Boltzmann equation in r2SCAN, with Cs's mass set to 23 predicts that Cs4FeGa3S8 (space group P1) (temperature: 300, mass of: Cs, mass: 23.0) (remark: without scattering by spins) has a b-axis lattice thermal conductivity at room temperature (BTE, r2SCAN) with the atomic mass of one element changed of 0.65 W/mK and a c-axis lattice thermal conductivity at room temperature from the Boltzmann transport equation in r2SCAN with the atomic mass of one element altered of 0.61 W/mK.